pyrochlore lanthanum dititanate, ion: Cu, by: interstitial, directions: 1 by r²SCAN (on a learned potential's structures, which DFT didn't relax again where its forces were small, with any size correction from that potential's own relaxations) -> lowest energy barrier for long-range migration of interstitial Cu 1.62 eV
alpha-cobalt metavanadate [C2/m, #12] by r²SCAN+U (on a learned potential's structures, which DFT didn't relax again where its forces were small, with any size correction from that potential's own relaxations) -> lowest energy barrier for long-range migration of interstitial Cu 0.54 eV
O7 Sn2 Sr3 [Cmc21, #36] by r²SCAN (on a learned potential's structures, which DFT didn't relax again where its forces were small, with any size correction from that potential's own relaxations) (remark: here with no correction for the supercell's size) -> lowest energy barrier for long-range migration of interstitial Cu 0.281 eV
HfGeO4 [I41/amd], ion: Cu, by: interstitial, directions: 1 by r²SCAN (on a learned potential's structures, which DFT didn't relax again where its forces were small, with any size correction from that potential's own relaxations) -> lowest energy barrier for long-range migration of interstitial Cu 0.11 eV
Bi1 O3 Sr1 [R3, #146] by r²SCAN (on a learned potential's structures, which DFT didn't relax again where its forces were small, with any size correction from that potential's own relaxations) (remark: here with no correction for the supercell's size) -> lowest energy barrier for long-range migration of interstitial Cu 0.962 eV
rhombohedral lanthanum gallate by r²SCAN (on a learned potential's structures, which DFT didn't relax again where its forces were small, with any size correction from that potential's own relaxations) -> lowest energy barrier for long-range migration of interstitial Cu 0.487 eV
Mg3 Ni1 O4 [Pm-3m, #221], ion: Cu, by: interstitial, directions: 1 by r²SCAN (on a learned potential's structures, which DFT didn't relax again where its forces were small, with any size correction from that potential's own relaxations) (remark: here with no correction for the supercell's size) -> lowest energy barrier for long-range migration of interstitial Cu 0.6 eV
Ba3Mn2O8 [R-3m] by r²SCAN (on a learned potential's structures, which DFT didn't relax again where its forces were small, with any size correction from that potential's own relaxations) -> lowest energy barrier for long-range migration of interstitial Cu 0.583 eV
O8 Sn1 Ti3 [Cmmm, #65], ion: Cu, by: interstitial, directions: 1 by r²SCAN (on a learned potential's structures, which DFT didn't relax again where its forces were small, with any size correction from that potential's own relaxations) -> lowest energy barrier for long-range migration of interstitial Cu 0.738 eV
Ba1 Ca1 N8 Nb4 [P-31m, #162] by r²SCAN (on a learned potential's structures, which DFT didn't relax again where its forces were small, with any size correction from that potential's own relaxations) -> lowest energy barrier for long-range migration of interstitial Cu 0.742 eV
Ba2 O5 Sc2 [Pbam, #55], ion: Cu, by: interstitial, directions: 1 by r²SCAN (on a learned potential's structures, which DFT didn't relax again where its forces were small, with any size correction from that potential's own relaxations) -> lowest energy barrier for long-range migration of interstitial Cu 1.682 eV
AlTaO4 (aluminum tantalate) [Pbcn, #60] by r²SCAN (on a learned potential's structures, which DFT didn't relax again where its forces were small, with any size correction from that potential's own relaxations) -> lowest energy barrier for long-range migration of interstitial Cu 1.146 eV
B2 Cr1 O6 Y1 [R-3, #148] by r²SCAN+U (on a learned potential's structures, which DFT didn't relax again where its forces were small, with any size correction from that potential's own relaxations) -> lowest energy barrier for long-range migration of interstitial Cu 0.224 eV
α-PbO2 [Pbcn], ion: Cu, by: interstitial, directions: 1 by r²SCAN (on a learned potential's structures, which DFT didn't relax again where its forces were small, with any size correction from that potential's own relaxations) (remark: here with no correction for the supercell's size) -> lowest energy barrier for long-range migration of interstitial Cu 0.47 eV
Mo1 N4 Zn3 [Pmn21, #31] by r²SCAN (on a learned potential's structures, which DFT didn't relax again where its forces were small, with any size correction from that potential's own relaxations) -> lowest energy barrier for long-range migration of interstitial Cu 0.611 eV
M'-type lutetium tantalate, ion: Cu, by: interstitial, directions: 1 by r²SCAN (on a learned potential's structures, which DFT didn't relax again where its forces were small, with any size correction from that potential's own relaxations) -> lowest energy barrier for long-range migration of interstitial Cu 0.666 eV
Mg3 O4 V1 [P2/c, #13] by r²SCAN+U (on a learned potential's structures, which DFT didn't relax again where its forces were small, with any size correction from that potential's own relaxations) (remark: here with no correction for the supercell's size) -> lowest energy barrier for long-range migration of interstitial Cu 0.36 eV
CoTi2O5 [Cmcm] by r²SCAN+U (on a learned potential's structures, which DFT didn't relax again where its forces were small, with any size correction from that potential's own relaxations) -> lowest energy barrier for long-range migration of interstitial Cu 1.046 eV
Ho3Ga5O12 [Ia-3d] by r²SCAN (on a learned potential's structures, which DFT didn't relax again where its forces were small, with any size correction from that potential's own relaxations) -> lowest energy barrier for long-range migration of interstitial Cu 0.254 eV
Fe-langasite Ba3Fe3SbSi2O14, ion: Cu, by: interstitial, directions: 1 by r²SCAN (on a learned potential's structures, which DFT didn't relax again where its forces were small, with any size correction from that potential's own relaxations) -> lowest energy barrier for long-range migration of interstitial Cu 0.92 eV
Ag1 C2 O2 [P21/c, #14] by r²SCAN+rVV10 (on a learned potential's structures, which DFT didn't relax again where its forces were small, with any size correction from that potential's own relaxations) (remark: here with no correction for the supercell's size) -> lowest energy barrier for long-range migration of interstitial Cu 0.222 eV
tetragonal strontium nickel tungstate by r²SCAN+U (on a learned potential's structures, which DFT didn't relax again where its forces were small, with any size correction from that potential's own relaxations) -> lowest energy barrier for long-range migration of interstitial Cu 0.572 eV
O4 Sn1 Zr1 [Cmmm, #65], ion: Cu, by: interstitial, directions: 1 by r²SCAN (on a learned potential's structures, which DFT didn't relax again where its forces were small, with any size correction from that potential's own relaxations) -> lowest energy barrier for long-range migration of interstitial Cu 0.227 eV
wakefieldite (yttrium orthovanadate) by r²SCAN (on a learned potential's structures, which DFT didn't relax again where its forces were small, with any size correction from that potential's own relaxations) -> lowest energy barrier for long-range migration of interstitial Cu 0.077 eV